Calculated properties

- cubic PbS (100) grown on orthorhombic P (010): r2SCAN+rVV10 with HSE06 band edges valence band step from P to PbS 0.0995 eV, conduction band step from P to PbS 0.150 eV
- Ti (10-10)/1L GeS junction: r2SCAN+rVV10 with HSE06 band edges (remark: the sheet didn't stay whole; this method failed a lab check: a barrier's change between two contacts, against spectra) electron Schottky barrier 0.973 eV, hole Schottky barrier 1.43 eV
- GaTa2 [#140]: r2SCAN shear modulus 131 GPa, Young's modulus (Y) 324 GPa
- Fm-3m Cu(110) on Cmc21 Sr2Nb2O7(010): r2SCAN+rVV10 minimum interfacial distance 1.99 Å, interface dipole barrier 0.775 eV
- trigonal Sm2O2S (0001) grown on cubic Si (111), fit 4: r2SCAN+rVV10 with HSE06 band edges (remark: 4f levels left out) valence band step from Si to Sm2O2S -2.26 eV, conduction band step from Si to Sm2O2S 0.558 eV
- Mg3La on amorphous ZrO2: r2SCAN with HSE06 band edges (remark: a learned potential made the glass; doubtful) hole Schottky barrier 4.35 eV
- Im-3m Na(110) on I4/mcm Nb5Si3(101): r2SCAN+rVV10 ideal work of separation 1.28 J m-2, minimum interfacial distance 2.86 Å, contact potential difference (CPD) -1.06 eV
- Ti4ZnN3 [#194]: r2SCAN computed bandgap 0.00 eV
- P-3m1 Mg3Sb2(10-11) on P42/mnm TiO2(101): r2SCAN+rVV10 ideal work of separation 1.04 J m-2, minimum interfacial distance 2.00 Å, interface dipole barrier -0.591 eV
- F-43m ZnS(110) on R-3m Bi2Te3(0001): r2SCAN+rVV10 ideal work of separation 0.261 J m-2, minimum interfacial distance 3.21 Å, interface dipole barrier 0.349 eV
- Ge (110)–Bi interface: r2SCAN interfacial energy per unit area (γ_int) 0.532 J m-2
- tetragonal TaAs (103) on a tetragonal Ta2B (101) substrate: r2SCAN+rVV10 ideal work of separation 3.34 J m-2, minimum interfacial distance 2.25 Å, contact potential difference (CPD) 1.24 eV
- hexagonal YSi2 (10-10) on a cubic Y2C3 (100) substrate: r2SCAN+rVV10 ideal work of separation 2.03 J m-2, minimum interfacial distance 2.43 Å, contact potential difference (CPD) 1.72 eV
- AlSb (110)–Cu interface: r2SCAN with HSE06 band edges (remark: this method failed a lab check: a barrier's change between two contacts on one III–V crystal; this method failed a lab check: a barrier's change between two nitrides or other such compounds on Si or Ge) electron Schottky barrier 0.870 eV, hole Schottky barrier 0.701 eV; vs expt.: Cu on AlSb: Schottky barrier for holes = 0.44 eV (p-type)
- cubic ZrO2 (111) grown on orthorhombic MgTe2O5 (010): r2SCAN+rVV10 with HSE06 band edges valence band step from MgTe2O5 to ZrO2 -1.39 eV, conduction band step from MgTe2O5 to ZrO2 0.331 eV
- Al3Co4Ta [#139]: r2SCAN strain ε of the best symmetry-retaining coincidence lattice with MgO(001) 2.6 %, area of the smallest interface cell matching the MgO(001) substrate to within 2% 150 Å², misfit strain ε on the MgO(001) substrate (optimal simple match with symmetry preserved) 2.6 %, epitaxial strain on MgO(001) (best simple match) 2.6 %
- F-43m AlP(110) on P-3m1 CaMg2As2(0001): r2SCAN+rVV10 ideal work of separation 0.903 J m-2, minimum interfacial distance 2.45 Å, interface dipole barrier 1.62 eV
- tetragonal CuGaSe2 (110) on a tetragonal BaTiO3 (110) substrate: r2SCAN+rVV10 ideal work of separation 1.08 J m-2, minimum interfacial distance 1.88 Å, interface dipole barrier 1.54 eV
- orthorhombic CdP2 (100) on a trigonal Te (10-10) substrate: r2SCAN+rVV10 ideal work of separation 0.427 J m-2, minimum interfacial distance 2.99 Å, interface dipole barrier 0.0242 eV
- tetragonal CuGaS2 (101) grown on tetragonal BaO2 (110): r2SCAN+rVV10 with HSE06 band edges valence band step from BaO2 to CuGaS2 0.115 eV, conduction band step from BaO2 to CuGaS2 -1.56 eV
- hexagonal Na3Sb (10-10) on a cubic BeS (110) substrate: r2SCAN+rVV10 ideal work of separation 0.435 J m-2, minimum interfacial distance 2.61 Å, interface dipole barrier -1.42 eV
- F-43m AlSb(110) on Cmce Ba5Sb4(001): r2SCAN+rVV10 with HSE06 band edges valence band step from Ba5Sb4 to AlSb -0.653 eV, conduction band step from Ba5Sb4 to AlSb 0.187 eV
- solid solution of cobalt in copper at a temperature of 600 K: r2SCAN grain boundary segregation free energy -0.070 eV, minimum segregation energy -0.074 eV, solute misfit volume 0.419 Å³
- vertical InSe/PtS2 heterostructure of monolayers: r2SCAN+rVV10 with HSE06 band edges conduction band step from PtS2 to InSe 0.177 eV